PdIrO4 (Cmmm)
functional: HSE
net magnetic moment μ: 0.2 μB/atom